DFT results

With r²SCAN on r²SCAN+rVV10 geometries, we obtain for a surface O atom (bonded to 2 La, and to Al of the adsorbate; 0.1 Å below the adsorbate-free surface's top heavy atom; one of 2 alike) beside the adsorbed product of the step O-H* + O-AlMeCl* → (O)2AlCl* + CH4 (earlier: AlMe2Cl monomer binds at O-H and loses Me as CH4) on hydroxylated hexagonal La2O3(0001), with 10.0 OH per nm² (coverage 0.83 per nm²) (remark: one of several forms of this termination; the surface is metastable, as it has a lower form; the product may have lower forms) a net Bader charge of the oxygen atom in the ground state of -1.51 e.
Calculations on a surface O atom (bonded to 2 Hf, and to Al of the adsorbate; level with the adsorbate-free surface's top heavy atom) beside intact adsorbed AlMe2(OiPr) on bare, unpassivated (-111) surface of the monoclinic polymorph of HfO2 (0.76 nm⁻² coverage) with r²SCAN on r²SCAN+rVV10 geometries yield a net Bader charge of the oxygen atom in the ground state of -1.44 e and a final-state Bader charge of O, including the core-hole charge of -0.85 e.
With r²SCAN on r²SCAN+rVV10 geometries, we obtain for a surface O atom (bonded to 3 Zr, and to Hf of the adsorbate; 1.0 Å below the adsorbate-free surface's top heavy atom) beside intact adsorbed Hf(OMe)4 on hydroxylated (-111) face of monoclinic-phase ZrO2 bearing 4.5 bridging OH groups per square nanometer (0.75 nm⁻² coverage) (remark: a bond of the surface opens) a net Bader charge of the oxygen atom in the ground state of -1.35 e and a final-state Bader charge of O, including the core-hole charge of -0.83 e.
Calculations on a surface O atom (bonded to 2 Si, and to Al of the adsorbate; 0.6 Å below the adsorbate-free surface's top heavy atom) beside intact adsorbed AlCl3 on amorphous SiO2 with 4.1 F atoms/nm² (0.69 nm⁻² coverage) with r²SCAN on r²SCAN+rVV10 geometries (remark: one small patch, and a learned potential made the glass; the surface is metastable, as it has a lower form) yield a net Bader charge of the oxygen atom in the ground state of -1.66 e and a final-state Bader charge of O, including the core-hole charge of -0.97 e.
Calculations on an O atom (bonded to 4 Hf at 2.09 to 2.69 Å; 2.5 Å from the defect's centre; 4.3 Å into the monoclinic HfO2(010) from the electrode's outer plane) at interstitial F (1.9 Å into the monoclinic HfO2(010) from the electrode's outer plane) in a stack of m-HfO2(010) between Pt(111) electrodes with r2SCAN (remark: one small model of the interface) yield a ground-state net Bader charge on the oxygen atom of -1.36 e and an on-site electron population difference, core-hole state minus ground state, in bands within ~1 eV of E_F of 0.00.
Calculations on an O atom (in C5CrO5; bonded to C; 2.4 Å above the adsorbate-free surface's top heavy atom; one of 4 alike) of the adsorbed product of the step Cr(CO)6 → Cr(CO)5* + CO on β-Si3N4(0001) with 6.0 NH2 and 6.0 NH per nm² (coverage 0.67 per nm²) with r²SCAN on r²SCAN+rVV10 geometries (remark: the product may have lower forms; less sure, as electrons probably drifted into a level that the hole pulls down) yield a final-state Bader charge of O, including the core-hole charge of -0.70 e and a screening electrons gained by the adsorbate with the core hole (Bader count, which overstates charge transfer) of 0.14.
With r²SCAN on r²SCAN+rVV10 geometries, we obtain for an O atom (bonded to C and Si, and to 2 W of the surface) of intact adsorbed Si(OEt)4 on bare W(110) (coverage 0.88 per nm²) (remark: partly dissociated, with a bond stretched by over 18%; at best metastable, as a reacted form is lower) a net Bader charge of the oxygen atom in the ground state of -1.28 e, a final-state Bader charge of O, including the core-hole charge of -0.81 e and a screening electrons gained by the adsorbate with the core hole (Bader count, which overstates charge transfer) of 0.60.
Calculations on Zr on Sc's site next to a vacancy of O in cubic Sc2O3 (space group Ia-3) (charge +1, on the Sc site with 6 O at 2.08 to 2.16 Å) with r2SCAN yield a Bader charge of one O atom 3.2 Å from the defect center of -1.40 e, a Bader charge of one O atom 3.3 Å from the defect center of -1.40 e, a Bader charge of one Sc atom 3.3 Å from the defect center of 2.07 e, a Bader charge of one O atom 3.5 Å from the defect center of -1.39 e, a Bader charge of one Sc atom 3.6 Å from the defect center of 2.07 e and a Bader charge of one Sc atom 3.7 Å from the defect center of 2.08 e.
Calculations on the H_i–Mg_Al center in rhombohedral perovskite LaAlO3 (charge -2, atom: O with 1 Al at 1.83 Å, 1 Mg at 2.06 Å and 4 La at 2.30 to 3.13 Å, 2.0 Å from the defect) with r2SCAN yield a net Bader charge on O in the ground state of -1.47 e and a change in O Bader charge relative to the perfect crystal of 0.08 e.
With r2SCAN, we obtain for the La_Al–C_Al center in α-Al2O3 (q = -1) a Bader charge of one O atom 4.3 Å from the defect center of -1.66 e.
With r2SCAN, we obtain for Ca on Y's site next to F on O's site in cubic Y2O3 (space group Ia-3) (charge 0, on the Y site with 6 O at 2.28 Å) a 2-atom average of the O net atomic charge (Bader) at 2.4 Å from the defect center of -1.46 e, a 2-atom average of the O net atomic charge (Bader) at 2.8 Å from the defect center of -1.46 e, a Bader charge of one Y atom 2.8 Å from the defect center of 2.21 e, a Bader charge of one Y atom 2.9 Å from the defect center of 2.19 e, a Bader charge of one Y atom 3.2 Å from the defect center of 2.20 e and a 3-atom average of the O net atomic charge (Bader) at 3.5 Å from the defect center of -1.47 e.
With r²SCAN on r²SCAN+rVV10 geometries, we obtain for an O atom (in CH2O2; bonded to H and C) of reacted HCOOH (inserted into a surface Si-Si bond) on (2×1)-reconstructed Si(100) surface with one Si–NH2 and one Si–H per dimer, all Si–NH2 on the same side of the row (0.85 nm⁻² coverage) (remark: other products may be lower) a net Bader charge of the oxygen atom in the ground state of -1.22 e, a final-state Bader charge of O, including the core-hole charge of -0.78 e and a screening electrons gained by the adsorbate with the core hole (Bader count, which overstates charge transfer) of 0.31.